Calculated properties

Hf3Zr5Au8In4 (Amm2) | MACE-MPA-0 (machine-learned potential) | transverse acoustic velocity vT in polycrystalline form 1.842 km s⁻¹ | elastic Debye temperature θD 224.7 K
MgAl2Nb6C3 (Cm) | r²SCAN | transverse acoustic velocity vT in polycrystalline form 4.183 km s⁻¹ | elastic Debye temperature θD 560.2 K
HfZrW2Ag2 (Imma) | PET-OMat-S (machine-learned potential) | transverse acoustic velocity vT in polycrystalline form 2.054 km s⁻¹ | elastic Debye temperature θD 260.4 K
ordered Al0.25In0.75N (Amm2) | GGA-PBEsol | transverse acoustic velocity vT in polycrystalline form 3.000 km s⁻¹ | elastic Debye temperature θD 408.3 K
Mo4WAl (C2/m) | SevenNet-0 (machine-learned potential) | transverse acoustic velocity vT in polycrystalline form 1.535 km s⁻¹ | elastic Debye temperature θD 207.0 K
La2Au2CuPt3 (Cm) | PET-MAD-S 1.6 (machine-learned potential) | transverse acoustic velocity vT in polycrystalline form 1.400 km s⁻¹ | elastic Debye temperature θD 172.1 K
Ca4MgTe5 (Immm) | GGA-PBEsol | transverse acoustic velocity vT in polycrystalline form 2.378 km s⁻¹ | elastic Debye temperature θD 252.3 K
ordered Sc2Te1.75Se1.25 (P1) | MACE-MPA-0 (machine-learned potential) | transverse acoustic velocity vT in polycrystalline form 2.313 km s⁻¹ | elastic Debye temperature θD 250.2 K
Ru2Ni3Al3Si2 (Amm2) | GGA-PBEsol | transverse acoustic velocity vT in polycrystalline form 3.686 km s⁻¹ | elastic Debye temperature θD 535.9 K
Cu2InSb (Pmc21) | GGA-PBEsol | transverse acoustic velocity vT in polycrystalline form 1.841 km s⁻¹ | elastic Debye temperature θD 236.1 K
V2CoNi5 (I4/mmm) | SevenNet-l3i5 (machine-learned potential) | transverse acoustic velocity vT in polycrystalline form 2.871 km s⁻¹ | elastic Debye temperature θD 430.5 K
Cu2CdGeSe2S2 (Fmm2) | MACE-MPA-0 (machine-learned potential) | transverse acoustic velocity vT in polycrystalline form 2.066 km s⁻¹ | elastic Debye temperature θD 246.1 K